Crystal; Space group; Case; Functional; ΔEf [eV]
vanadium palladium sulfide VPdS2; P-6m2; neutral Vac(V), 36-atom host supercell, chemical potentials taken from the elemental phases; DFT-PBEsol; 4.73